Calculated properties

At the hybrid DFT (HSE06) level, Sc3HfZr2Ru6 (space group Immm) shows a formation energy per atom of -0.89 eV/atom.
At the PET-OMAD-S (machine-learned potential) level, CdGePAs (space group R3m) shows an atomic volume of 24.2 Å³/atom.